DFT results

At the phonons alone in r2SCAN, at 300 K level, hexagonal YCu$_{2}$Zn in P6$_{3}$/mmc shows an electron mean free path λ at 300 K (r2SCAN) of 4.6 nm. According to r2SCAN+rVV10, the (0001) surface plane of rhombohedral PtSnO$_{3}$ in R-3 has a surface energy γ of 0.16 J/m². According to r2SCAN+rVV10, the (11-2) surface plane of monoclinic InSi$_{2}$P in P2$_{1}$ (remark: may be polar) has a surface energy γ of 1.16 J/m². At the r2SCAN+rVV10 level, rhombohedral AgNbS$_{2}$ in R3m shows an atomic volume of 18.5 Å³/atom.